DFT results

Formula, Symmetry, Method, Lowest ω_opt(Γ) (< 0 if imaginary) [1/cm]
K2CdSiTe4, I-42m, PET-OMAD-S (machine-learned potential), 39.78